Computed values

crystal	space group	system	theory	remark	result
Ga2AlAs3	Cmc21	(010) surface, 10.4 Å film	PBEsol	-	CBM depth below vacuum 3.92 eV
MnFeGe4	-	(100) film, about 9 Å thick, with Sn for the outermost Ge	PBE	-	average nearest-neighbour interatomic distance 2.531 Å; height difference Δz between the highest and lowest atoms 8.676 Å; distance from a substituted site to the nearest host atom in the film 2.717 Å
O3 W1	No. 113	vanadium-on-W substitution, 1 out of 8	PBE	doubtful	energy of substitution 1.78 eV
Hf1 Ni1 Si2(100)	No. 31	7.7 Å thick film	vdW-DF	-	electron work function 3.99 eV